Simulation summary

compound & space group & theory & result \\
\hline
trigonal BiBaNaCl$_{6}$ & P312, #149 & HSE06 & theoretical least direct gap 4.98 eV \\
tetragonal TlPd$_{5}$As & P4/mmm, #123 & r²SCAN & spin polarisation of the current, negative for the minority spin 0.0 % \\